monoclinic HfO2 [P21/c], Au on Hf's site, charge -1, atom: O with 1 Au at 1.96 Å and 2 Hf at 2.03 to 2.19 Å, 2.0 Å from the defect
functional: PBEsol ΔSCF on r2SCAN geometries
remark: such values missed their lab check
O 1s XPS chemical shift vs. the equivalent site in the defect-free crystal: 0.13 eV
O 1s binding energy minus its site-averaged value in the defect-free lattice: -0.11 eV

amorphous In-Ga-O with In:Ga = 1:1, O atom (bonded to 2 In and 1 Ga; 3.13 Å from the defect) at an O vacancy holding one H (charge +1; as H on metal; the missing O was bonded to 3 In and 1 Ga; nearest metals Ga at 1.9 Å, In at 2.2 Å, In at 2.5 Å, In at 2.8 Å and In at 3.2 Å)
functional: r²SCAN
remark: such values missed their lab check; a learned potential made the glass
C_Q (e²qQ/h) of ¹⁷O: 5.81 MHz
asymmetry parameter η of the electric field gradient tensor: 0.56

CH2NH2(a) → CHNH2(a) + H(a) on the (110) face of CsCl-prototype RuSi terminated by both Ru and Si
functional: r2SCAN+rVV10//rev-vdW-DF2
remark: the same calculation in rev-vdW-DF2 missed its lab check
activation barrier relative to the adsorbed reactant: 0.67 eV

(101) face of alpha-cristobalite SiO2 carrying 4.9 hydroxyls per square nanometre as single silanols, F atom (bonded to Nb) of intact adsorbed NbF5, surface concentration Γ = 0.61 nm⁻²
functional: r2SCAN ΔSCF on r2SCAN+rVV10 geometries
remark: not checked against measurements
F 1s XPS peak shift on the binding-energy scale (zero at F bonded to Nb in gas-phase NbF5, with its heavy neighbor 1.84 Å away): -1.05 eV
initial-state part of the F 1s shift (relative to F bonded to Nb in gaseous NbF5, 1.84 Å from its heavy neighbour): -0.30 eV
final-state (screening) part of the F 1s shift (relative to F bonded to Nb in gaseous NbF5, 1.84 Å from its heavy neighbour): -0.75 eV

SiF3-NHSiH3 cluster model of silicon nitride at the third transition state of Si–N cleavage by HF2⁻(aq), 3 further explicit waters, etchant at 1 mol/L, associative path; at this point: Si-O forms
functional: ωB97M-V/SMD//B3LYP-D4
Wiberg bond index (WBI) for the Si-N bond to the departing group: 0.50
partial charge on the central Si from IAO population analysis: 2.04 e
intrinsic atomic orbital (IAO) charge of the departing nitrogen: -0.98 e
Wiberg bond order of the Si–O bond being formed: 0.04

reaction Mo(C6H6)* + O* → Mo* + cyclo[CH(O)CHCHCHCHCH]* on Mo(321)
functional: rev-vdW-DF2
remark: this method missed its lab check; the barrier may be far too high, as the path may not begin at the reactant's lowest pose; only an estimate, as no saddle converged
barrier height from the separately adsorbed reactants: 2.56 eV

isolated neutral Ni–Se atom pair, in the lowest electronic state located
functional: scalar-relativistic r2SCAN
energy of the HOMO with the atoms 0.6 Å apart: -6.28 eV
energy of the HOMO with the atoms 0.7 Å apart: -6.08 eV
energy of the HOMO with the atoms 0.8 Å apart: -6.52 eV
energy of the HOMO with the atoms 0.9 Å apart: -5.88 eV
energy of the HOMO with the atoms 1 Å apart: -5.39 eV
energy of the HOMO with the atoms 1.1 Å apart: -4.95 eV

W [#229], pure shear stress on the (110) plane in the [001] direction
functional: r²SCAN
elastic strain energy per atom at a shear strain of 21%: 294.7 meV per atom
elastic strain energy per atom at a shear strain of 24.5%: 388.6 meV per atom
elastic strain energy per atom at a shear strain of 28%: 490.8 meV per atom
elastic strain energy per atom at a shear strain of 31.5%: 597.1 meV per atom
elastic strain energy per atom at a shear strain of 35%: 704.1 meV per atom
elastic strain energy per atom at a shear strain of 38.5%: 804.9 meV per atom

gaseous AuMe⁺, doublet, cation of: methylgold
functional: ωB97X-D3(BJ)
vibrational zero-point energy: 0.955 eV
lowest harmonic wavenumber ν̃_min: 466 cm-1
highest harmonic frequency: 3210 cm-1

ZnO (P63mc) with Ti on 2.08% of the Zn sites (8.8×10²⁰ cm⁻³), periodic array of neutral dopants, at the undoped r2SCAN lattice
functional: r²SCAN
remark: the same calculation in HSE06 missed its lab check
optical effective mass change with SOC relative to the value without SOC (undoped host, rigid bands, equal electron count): 0.0 %

amorphous InGaZnO4 of low density (5.53 g/cm³), In atom (neighbours O at 2.11, 2.19, 2.21 and 2.38 Å; H at 2.10 Å; nearest metal Ga at 3.03 Å; 1.94 Å from the defect) with the most spin in its sphere at an O vacancy holding one H (charge 0; as H on metal; the missing O was bonded to 2 In and 1 Ga; nearest metals In at 1.9 Å, Ga at 2.0 Å, In at 2.2 Å, Zn at 3.9 Å and Zn at 3.9 Å)
functional: r²SCAN
remark: not checked against measurements; a learned potential made the glass; this method's Ga and In couplings were 30 to 70% too small in two measured radicals; the isotropic part lacks core polarization; this form is never the stable one in HSE06
¹¹⁵In Fermi contact hyperfine coupling: 2484 MHz
smallest-magnitude eigenvalue of the In-115 hyperfine matrix: 2418 MHz
principal value of A(¹¹⁵In) with the second-largest magnitude: 2425 MHz
strongest principal hyperfine coupling to the indium-115 nucleus: 2607 MHz

w-AlN with a 180° domain wall on (21-30), IDB* model, kink interval 2½ cells, step mechanism: kink motion, biaxial strain (in the plane perpendicular to the polarization axis): -1%
functional: r2SCAN+rVV10
remark: not checked against measurements
domain wall energy: 307.1 mJ/m²
E_a for one-step motion of the whole domain wall, per unit area: 222.9 mJ/m²
field needed to eliminate the energy barrier to moving the whole wall at 0 K: 28 MV/cm
ΔP across the domain wall: 279.4 μC/cm²

Ta(NH)Cl4* → Ta(HCl)NCl3* on the N-terminated ε-TaN(10-11) surface
functional: rev-vdW-DF2
remark: this method missed its lab check; a bond is so stretched that an adsorbate may be little more than its pieces; the barrier may be too low, as DFT didn't follow the whole path; the barrier may be far too high, as the path may not begin at the reactant's lowest pose
activation barrier relative to the adsorbed reactant: 2.65 eV

MgO [#225], primary knock-on magnesium atom, PKA bonded to 6 O, 184-atom supercell, T = 0 K, recoil about 3° off [100] and 3° from the direction to a bonded neighbor, impact parameter 0.1 Å with the O atom 2.1 Å ahead
functional: r2SCAN molecular dynamics
maximum PKA displacement at a recoil energy of 11.9 eV: 0.93 Å
maximum PKA displacement at a recoil energy of 20.6 eV: 1.09 Å
maximum PKA displacement at a recoil energy of 29.7 eV: 1.22 Å
maximum PKA displacement at a recoil energy of 42.8 eV: 1.38 Å
maximum PKA displacement at a recoil energy of 51.4 eV: 1.47 Å
maximum PKA displacement at a recoil energy of 61.6 eV: 1.57 Å

aqueous cleavage of the Si-O bond of Si(OH)2-O in the ring Si(OH)2O(SiH2O)2 (a cluster model of strained SiO2) by acid hydrolysis with H3O⁺, associative attack at 1 molar etchant, with 3 more water molecules included explicitly
functional: LC-ωPBE-D3(BJ)/SMD//B3LYP-D4
remark: this method missed its lab check; probably too high, as the hydronium must stay beside the bond
G(reactant complex) − G(separated reactants) at 25 °C: 34.4 kJ/mol
ΔG(INT1, adduct) at 25 °C relative to separated reactants: 72.2 kJ/mol
Gibbs energy ΔG of the 2nd intermediate (addition complex) relative to the infinitely separated reactants at 25 °C: 95.7 kJ/mol
relative Gibbs energy of the post-reaction complex (25 °C, separated reactants as zero): 39.5 kJ/mol

Mo5Al22 [Fdd2]
functional: optB88-vdW//rev-vdW-DF2
enthalpy of formation at 298 K (harmonic approximation): -0.250 eV/atom